Computed values

Compound	Case	Functional	Remark	Isotropic ⁸⁹Y hyperfine coupling a [MHz]	Axial ⁸⁹Y hyperfine coupling b (A∥ = a + 2b) [MHz]
cubic Y₂O₃	pair made of interstitial H and interstitial H (Hᵢ–Hᵢ), charge -1, spin 1/2, about C3 symmetry, nucleus: Y with 6 O at 2.26 to 2.32 Å and 1 H at 2.46 Å, 2.46 Å from the atom with the most spin, mean of 3 alike	PBEsol on HSE06 geometries	this charge is never the stable one; the isotropic part lacks core polarization	5.54	-0.18